First-principles data

GGA-PBEsol run on ZrSnNa₂Se₂S₂ (space group P2/m) finished: bulk modulus = 41 GPa
GGA-PBEsol run on Cs₅HF₄ (space group C2/m) finished: bulk modulus = 21 GPa
MACE-MPA-0 (machine-learned potential) run on Ni2CuAl (space group Fm-3m) finished: bulk modulus = 160 GPa
PET-OMAD-S (machine-learned potential) run on SrCd2Br5Cl (space group Cm) finished: bulk modulus = 10 GPa
GGA-PBEsol run on TiAuAl (space group P-62m) finished: bulk modulus = 142 GPa
HSE run on HfTiRuZn (space group I4/mmm) finished: bulk modulus = 161 GPa
GGA-PBEsol run on Ca2Mg4TeS5 (space group C2/m) finished: bulk modulus = 65 GPa
PET-OMat-S (machine-learned potential) run on AuPd2Sn (space group P3m1) finished: bulk modulus = 94 GPa